With transition-state theory on rev-vdW-DF2//r2SCAN+rVV10, we obtain for the etch step H2O2(g) → H2O (near the surface, with no covalent bond to it) + O (on its neighbour Si and a further Si), with the surface's Si-Si parted (the first reaction of H2O2 near the Si-Si back bond of (*Si)2(*SiH)SiH) on (2×1)-reconstructed Si(100) carrying one H on every dimer atom (1.18 nm² cell) (remark: r2SCAN+rVV10 missed its lab check on barriers; another bond may react more easily) a log10 of the rate of crossing the barrier in s⁻¹ (from the gas at 1 Torr, per free site, 25 °C) of -3.3, a log10 of the rate of crossing the barrier in s⁻¹ (from the gas at 1 Torr, per free site, 250 °C) of -1.0, a log10 of the rate of crossing the barrier in s⁻¹ (from the gas at 1 Torr, per free site, 600 °C) of 0.5, a log10 of the rate constant of crossing the barrier in s⁻¹ (from the adsorbed state, 25 °C) of 3.0, a log10 of the rate constant of crossing the barrier in s⁻¹ (from the adsorbed state, 250 °C) of 6.8 and a log10 of the rate constant of crossing the barrier in s⁻¹ (from the adsorbed state, 600 °C) of 8.9.
Calculations on the etch step (*O)3Si(SH) + HCl(g) → (*O)2SiCl(SH) + *OH (HCl breaking the Si-O back bond) on α-cristobalite SiO2(101) with 4.9 single silanols per nm² (1.63 nm² cell) with transition-state theory on HSE06-D3(BJ)//r2SCAN+rVV10 with a CCSD(T) cluster correction (remark: r2SCAN+rVV10 missed its lab check on barriers) yield a log10 of the rate of crossing the barrier in s⁻¹ (from the gas at 1 Torr, per free site, 25 °C) of -25.4, a log10 of the rate of crossing the barrier in s⁻¹ (from the gas at 1 Torr, per free site, 250 °C) of -13.5, a log10 of the rate of crossing the barrier in s⁻¹ (from the gas at 1 Torr, per free site, 600 °C) of -7.1, a log10 of the rate constant of crossing the barrier in s⁻¹ (from the adsorbed state, 25 °C) of -21.8, a log10 of the rate constant of crossing the barrier in s⁻¹ (from the adsorbed state, 250 °C) of -7.0 and a log10 of the rate constant of crossing the barrier in s⁻¹ (from the adsorbed state, 600 °C) of 0.8.